Calculated properties

| Compound | Case | Functional | Remark | Result |
|---|---|---|---|---|
| a free-standing (011) film of 8 cation layers cut from polar orthorhombic (Pca21) HfO2 | polar axis c, 1×2 cell, with 1 × (F⁻ added on the positive face and O replaced by F on the negative face) per 74 Å² cell | r²SCAN+rVV10 | the same calculation in HSE06 missed its lab check; the k-mesh can miss a band edge | ionisation energy (from the bulk band edge, polarization's positive face) 7.28 eV; ionisation energy (from the bulk band edge, polarization's negative face) 7.67 eV |
| freestanding (010)-oriented ZrO2 thin film 7 cation layers thick, cut from the ferroelectric orthorhombic Pca2_1 phase | polar axis c, bare | HSE06 on r²SCAN+rVV10 geometries | not checked against measurements; the k-mesh can miss a band edge | ionisation energy (face with the higher vacuum level) 8.07 eV; ionisation energy (face with the lower vacuum level) 7.95 eV; electron affinity (face with the higher vacuum level) 3.15 eV; electron affinity (face with the lower vacuum level) 3.04 eV; theoretical band gap (counting any surface states) 4.91 eV |
| freestanding (110)-oriented Hf0.5Zr0.5O2 thin film 8 cation layers thick, cut from the ferroelectric orthorhombic Pca2_1 phase | polar axis c, Hf and Zr in alternate planes, with 3 × (O replaced by 2 F) on each face per 37 Å² cell | r²SCAN+rVV10 | the same calculation in HSE06 missed its lab check; it may have no barrier to the lower form; only metastable; the k-mesh can miss a band edge | ionisation energy (from the bulk band edge, mean of both faces) 9.83 eV |